First-principles data

formula	space group	system	theory	B0 [GPa]
Ta4RhNi	I422	on the lattice of Ta4RhSn	DFT-r2SCAN	141
trigonal Cd5HgSe4Te2	P3m1	-	DFT-PBEsol	47
Fe14AlGa	Cmmm	-	DFT-PBEsol	185
tetragonal NbRu2Fe	P4/mmm	-	rVV10	216